Calculated properties

When Ba3Ce2PaP6 [C2/m, No. 12] is calculated with r2SCAN+rVV10, the cell volume per atom is 28.7 Å³ per atom.
When RuPt2Sn4 [R-3m, No. 166] is calculated with r2SCAN, the cell volume per atom is 20.9 Å³ per atom.
When GeRuS [Pmn21, No. 31] is calculated with r2SCAN, the cell volume per atom is 15.9 Å³ per atom.
We ran r2SCAN+U on CsK2WF6 [P21/c, No. 14] and found that its cell volume per atom is 19.5 Å³ per atom.
We ran r2SCAN on Cu2Ag8In [C2/m] and found that its cell volume per atom is 16.7 Å³ per atom.
We ran r2SCAN on Ca5Sn3H [I4/mcm] and found that its cell volume per atom is 27.7 Å³ per atom.
When Hf2ON2 [P2/c, No. 13] is calculated with r2SCAN, the cell volume per atom is 12.5 Å³ per atom.
When Ni14PtAu [Amm2, No. 38] is calculated with r2SCAN, the cell volume per atom is 11.5 Å³ per atom.